Computed values

BEEF-vdW predicts that Sn4Cd3HgSe8 [R3m] has an E_mix (ref. SnHgSe2 and SnCdSe2, both R3m) of 0.624 meV/atom.

AM05 predicts that monoclinic Sr4ZnCdO6 [C2/m, No. 12] has a CBM effective mass of 0.38 mₑ.